Measurements on Te (P3121) find a work function of 4.8 eV (approximate value).
Task: estimate the LDA result for a (0001)-oriented surface of trigonal tellurium (21.8 Å slab).
Answer: WF 5.00 eV

Task: estimate the LDA result for a (11-20)-oriented surface of intermetallic CoCuAl3 (P3m1, #156) (8.1 Å slab).
Answer: WF 4.84 eV